At the r²SCAN+U level, a random alloy of Fe0.5In1.5O3 (R-3c) shows a spin magnetisation per atom of 0.00 μ_B/atom.
At the DFT (r2SCAN) level, a randomly mixed alloy of Y1.25Gd0.75WO6 (No. 19) shows a spin magnetisation per atom of 0.00 μ_B/atom.
At the r²SCAN+rVV10 level, a randomly mixed alloy of V0.375Ge0.625S (No. 62) shows a spin magnetisation per atom of 0.00 μ_B/atom.
At the DFT (r2SCAN) level, a randomly mixed alloy of Y0.875Gd0.125NbO4 (No. 15) shows a spin magnetisation per atom of 0.00 μ_B/atom.
At the DFT (r2SCAN) level, a randomly mixed alloy of Sc0.125Gd0.875AlO3 (No. 62) shows a spin magnetisation per atom of 0.00 μ_B/atom.
According to r²SCAN+rVV10, a random alloy of Ge0.938V0.062S (Pnma) has a spin magnetisation per atom of 0.00 μ_B/atom and a relative volume deviation from Vegard's law of -0.1 %.
According to DFT (r2SCAN), a randomly mixed alloy of Cu2Hg0.25Fe0.75GeS4 (No. 121) has a spin magnetisation per atom of 0.00 μ_B/atom.
According to r²SCAN+rVV10, a randomly mixed alloy of Bi2Ge0.75Mn0.25Te4 (No. 166) has a spin magnetisation per atom of 0.00 μ_B/atom and a relative volume deviation from Vegard's law of -0.2 %.
At the r²SCAN+U level, a randomly mixed alloy of Cu0.875Ni0.125WO4 (No. 13) (remark: The cell didn't keep the structure that is given, since it was strained by 6%, so its values are those of a distorted form) shows a spin magnetisation per atom of 0.00 μ_B/atom and a relative volume deviation from Vegard's law of 0.1 %.
At the DFT (r2SCAN) level, a random alloy of SrRu1.5As0.5O6 (P-31m) shows a spin magnetisation per atom of 0.00 μ_B/atom and a relative volume deviation from Vegard's law of 0.2 %.
According to r²SCAN+rVV10, a randomly mixed alloy of Mn0.25V1.75O5 (No. 59) has a spin magnetisation per atom of 0.00 μ_B/atom and a relative volume deviation from Vegard's law of 0.0 %.
According to r²SCAN+U, a randomly mixed alloy of Cr0.5V1.5WO6 (No. 136) has a spin magnetisation per atom of 0.00 μ_B/atom.
According to r²SCAN+U, a randomly mixed alloy of Zn0.25Ni0.75O (No. 225) has a spin magnetisation per atom of 0.00 μ_B/atom.
At the r²SCAN+U level, a random alloy of Fe1.5Ti0.5O3 (R-3c) shows a spin magnetisation per atom of 0.00 μ_B/atom.
According to r²SCAN+U, a random alloy of BiFe0.625Al0.375O3 (R3c) has a spin magnetisation per atom of 0.00 μ_B/atom.
At the DFT (r2SCAN) level, a random alloy of Mg0.875V0.125S (Fm-3m) shows a spin magnetisation per atom of 0.00 μ_B/atom.